First-principles data

dried a-SiO2 substrate with strained Si exposed at the surface and free OH at 1.4 groups/nm², reaction Ge2H6 → GeH3* + GeH3* (opening one of the surface's Si-O bonds), 1.45 nm² supercell, gas pressure 10 Pa by transition-state theory on r²SCAN+rVV10 (remark: this method missed its lab check on sticking probabilities; one patch of a glass that a learned potential made; the slab has a lower form; with estimated vibrations) -> log₁₀ of the Arrhenius prefactor for the surface reaction starting from the adsorbed state, in s⁻¹, at 250 °C 11.2, decadic logarithm of the rate coefficient in s⁻¹ for reaction out of the adsorbed state at 250 °C -1.3
bare TiN(100), reaction [C4H7O]* + Ru(EtCp)2 → EtCp* + [C4H7O]Ru(EtCp)* (Ru(EtCp)2 = bis(ethylcyclopentadienyl)ruthenium) at a full inhibitor layer of butanal (bound by butanal → C4H7O* + ½ H2; 5.6 per nm²), 1.78 nm² cell, gas at 10 Pa by transition-state theory on r²SCAN+rVV10 (remark: not checked against measurements; a structure isn't fully relaxed; from a constrained structure, not a true saddle; with estimated vibrations) -> log₁₀ of the Arrhenius prefactor for the surface reaction starting from the adsorbed state, in s⁻¹, at 250 °C 13.5, decadic logarithm of the rate coefficient in s⁻¹ for reaction out of the adsorbed state at 250 °C -59.3
amorphous Si3N4 with 4.3 NH2 and 4.3 NH per nm², reaction [C5H7O2]* + MoOF4 → F* + [C5H7O2]MoOF3 at a full inhibitor layer of acetylacetone (enol) (bound by Hacac + NH2* → C5H7O2* + NH3; 3.4 per nm²), less one molecule per cell,, 1.16 nm² cell, gas at 10 Pa by transition-state theory on r²SCAN+rVV10 (remark: not checked against measurements; an unconfirmed saddle; its edge-sharing tetrahedra may be unusually reactive; one patch of a glass that a learned potential made; the slab has a lower form; with estimated vibrations) -> log₁₀ of the Arrhenius prefactor for the surface reaction starting from the adsorbed state, in s⁻¹, at 400 °C 13.2, decadic logarithm of the rate coefficient in s⁻¹ for reaction out of the adsorbed state at 400 °C -4.9
clean (0001) facet of Ru, reaction triazole → C2H3N3* (with its ring open; triazole = 1,2,4-triazole), 1.01 nm² supercell, gas pressure 10 Pa by transition-state theory on r²SCAN+rVV10 (remark: this method missed its lab check on sticking probabilities; with estimated vibrations) -> log₁₀ of the Arrhenius prefactor for the surface reaction starting from the adsorbed state, in s⁻¹, at 250 °C 13.4, decadic logarithm of the rate coefficient in s⁻¹ for reaction out of the adsorbed state at 250 °C 8.6
clean (110) facet of Mo, reaction MoCl5 → MoCl4* + Cl* at a full inhibitor layer of butanal (bound by butanal → C4H7O* + ½ H2; 5.9 per nm²), 1.54 nm² supercell, gas pressure 10 Pa by transition-state theory on r²SCAN+rVV10 (remark: not checked against measurements; each molecule is taken to wait as the bound ion; from a constrained structure, not a true saddle; the adsorbed precursor is ionized, so this holds only at about one per cell; the inhibitors move aside, over an unknown barrier; the rate leaves out the wait in a deeper state, so may be far too fast; the top may be a constrained point on the way into the layer; with estimated vibrations) -> log₁₀ of the Arrhenius prefactor for the surface reaction starting from the adsorbed state, in s⁻¹, at 400 °C 12.2, decadic logarithm of the rate coefficient in s⁻¹ for reaction out of the adsorbed state at 400 °C 3.9
clean (110) facet of W, reaction TaCl5 → TaCl4* + Cl* at a full inhibitor layer of butanethiol (bound by BuSH → C4H9* + S* + ½ H2; 2.7 per nm²), 1.48 nm² supercell, gas pressure 10 Pa by transition-state theory on r²SCAN+rVV10 (remark: not checked against measurements; from a constrained structure, not a true saddle; the inhibitors move aside, over an unknown barrier; the top may be a constrained point on the way into the layer; with estimated vibrations) -> log₁₀ of the Arrhenius prefactor for the surface reaction starting from the adsorbed state, in s⁻¹, at 400 °C 12.2, decadic logarithm of the rate coefficient in s⁻¹ for reaction out of the adsorbed state at 400 °C 9.2